[DFT-PBE] WC-type rhenium monocarbide: volume per atom = 10 A^3/atom
[DFT-r2SCAN] KBaPd₄Bi₄ in P4mm, tetragonal: formation energy = -0.5 eV atom⁻¹
[DFT-HSE06] antifluorite sodium selenide: calculated energy gap = 3.0 eV
[r2SCAN+rVV10] sodium tin trichloride in R3c, rhombohedral: total (electronic + ionic) dielectric constant = 10
[DFT-PBEsol] LaB₂C₄ in Cc, monoclinic: volume per atom = 12 A^3/atom
[PBE+D3 with independent particles and PBE+D3's gap, where absorption reaches 1 per μm] bismuth sulfobromide in Pnma, orthorhombic, gap: own, wavelength: 589, thickness: 500: photon energy at which the absorption coefficient reaches 1 μm⁻¹ = 1.97 eV
[DFT-PBE] Hf₄MoPd in P4/mmm, tetragonal: ρ = 12.98 g/cm3, energy relative to competing phases = 76 meV/atom, atomization energy per atom = 6.17 eV atom⁻¹, DOS at E_F = 1.26 per eV per atom
[DD-r2SCANH with spin-orbit coupling] LiScAs₂O₇ in C2, monoclinic: calculated energy gap = 7.7 eV
[DFT-HSE06] neodymium dititanate in P2₁/c, monoclinic (remark: 4f levels left out): calculated energy gap = 4.6 eV
[DFT-r2SCAN] LaIrAsO in P4/nmm, tetragonal: ρ = 9.62 g/cm3, energy relative to competing phases = -84 meV/atom, DOS at E_F = 0.28 per eV per atom
[DFT-HSE06] SiTeSe in Cc, monoclinic: calculated min. direct gap = 2.63 eV
[r2SCAN, for the best-conducting or the mean polarisation] Li₆NiZn₂Si₃ in Imm2, orthorhombic (remark: above a zero of ε1 at 1.60 eV that is too damped to count): lowest plasmon excitation energy (polarization-averaged or polarized along the best-conducting direction) = 15.06 eV
[DFT-r2SCAN] LuPt₂Al₂ in I4/mmm, tetragonal: width of the photon-energy range with indefinite permittivity = 0.00 eV, chroma = 25, perceptual lightness L* = 85, CIELAB red–green component = -1, CIE 1976 colour parameter b* = 25, lowest of the three principal plasma energies = 5.64 eV
[DFT-r2SCAN] Ca₃Pd₂ in R-3, rhombohedral: volume per atom = 26 A^3/atom
[DFT-PBE] CsRbAu₂Cd in Imm2, orthorhombic: formation energy = -0.2 eV atom⁻¹
[r2SCAN, for the best-conducting or the mean polarisation] LiMgAgIn in F-43m, cubic: lowest plasmon excitation energy (polarization-averaged or polarized along the best-conducting direction) = 1.72 eV
[DFT-r2SCAN] SrPdP in P-6m2, hexagonal: formation energy = -1.1 eV atom⁻¹
[DFT-r2SCAN] KZn(SO₄)Br in P4/n, tetragonal: maximum phonon frequency ω_max at the Gamma point (no NAC) = 1171 1/cm, wavenumber of the most intense infrared absorption band = 1095 1/cm, fraction of the total IR intensity in the strongest line = 55 %, integrated intensity of the strongest infrared band = 2291 km/mol per formula unit, total integrated infrared absorption intensity per unit volume = 30.36 km/mol per Å³
[r2SCAN+rVV10] Li2MgBr4 in I-42m: ρ = 3.09 g/cm3, energy relative to competing phases = 56 meV/atom, atomization energy per atom = 3.24 eV atom⁻¹
[DFT-PBEsol] Hf₃SnC in Pm-3m, cubic: net spin moment = 0.0 μ_B/atom
[r2SCAN+rVV10 with independent particles and HSE06's gap] SrCuTeF in P4/nmm, tetragonal: high-frequency dielectric constant ε_∞ in the independent-particle approximation = 6.09, spread of the absorption onset energy E_onset between polarisations = 0.64 eV, photovoltaic efficiency limit for an absorber thickness of 500 nm = 5.2 %, optical absorption coefficient α at 589 nm = 0.00 per μm
[r2SCAN+rVV10] ZrIBr in P2₁/m, monoclinic: formation energy = -1.2 eV atom⁻¹
[DFT-HSE06] BaSrPb in Pnma, orthorhombic: calculated min. direct gap = 0.43 eV
[DFT-r2SCAN] CsLiCl₂ in P4/nmm, tetragonal: volume per atom = 29 A^3/atom
[DFT-HSE06] Cs₂TlIrBr₆ in P6₃mc, hexagonal: calculated energy gap = 3.1 eV
[r2SCAN+rVV10] AgYOS in P4/nmm, tetragonal: volume per atom = 17 A^3/atom
[r2SCAN+rVV10] Th₂CPo in R-3m, rhombohedral: formation energy = -0.8 eV atom⁻¹
[DFT-r2SCAN] Sc2(CN2)3 in R-3c: formation energy = -0.9 eV atom⁻¹
[optB86b-vdW] SnGeF4 in P21: formation energy = -2.3 eV atom⁻¹
[a learned potential, quasi-harmonic to first order, on a structure that the potential relaxed and DFT didn't] LaNiSi in P213: linear thermal expansion coefficient α_c at 300 K calculated with a machine learning interatomic potential = 9.0 ppm/°C
[DFT-r2SCAN] KLaSiS4 in P21: hydrostatic piezoelectric coefficient d_h = 13.8 pC/N, minimum principal piezoelectric strain coefficient for a field along the polar axis = -6.5 pC/N, maximum shear piezoelectric coefficient = 21.2 pC/N, highest piezoelectric coupling k² for thickness-shear vibration = 4.4 %
[DFT-r2SCAN] Sr₂AlSbO₆ in P-3m1, trigonal: net spin moment = 0.0 μ_B/atom